[a mean-field microkinetic model on RPBE//rev-vdW-DF2 (worse than guessing on published processes)] thermal atomic layer deposition of rhodium on the Rh(111) surface from Rh(Me-amd)(CO)2 and N2H4, doses: 10 Pa for 2 s then 100 Pa for 10 s, with 5 s purges, Me-amd: N,N'-dimethylacetamidinate (remark: this model missed its lab check; the model has no sink for the precursor's carbon, so any that stays limits growth; self-limited growth; growth that counts as self-limited may still rise with the dose): net Rh gain per ALD cycle at a substrate temperature of 200 °C = 6.2 atoms/nm², net Rh gain per ALD cycle at a substrate temperature of 300 °C = 3.6 atoms/nm²
[a mean-field microkinetic model on rev-vdW-DF2 (worse than guessing on published processes)] thermal ALD of RhSi on Si-terminated MnP-type RhSi(011) (axes b < a < c) from RhCl3, then SiH4, then H2, doses: 10 Pa for 2 s then 100 Pa for 10 s then 100 Pa for 10 s, with 5 s purges (remark: this model missed its lab check; growth from the precursor alone may be false; some by-products' volatility is assumed; saturation is unsure, as dense layers rebuild the surface; by-products leave only because the model's crowding weakens their binding; unlimited, CVD-like growth from an endless supply of gas; growth may be false, as a reactant would probably just condense): net Rh gain per ALD cycle at a substrate temperature of 300 °C = 1700 atoms/nm², net Si gain per ALD cycle at a substrate temperature of 300 °C = 2200 atoms/nm², net Rh gain per ALD cycle at a substrate temperature of 400 °C = 37000 atoms/nm², net Si gain per ALD cycle at a substrate temperature of 400 °C = 49000 atoms/nm²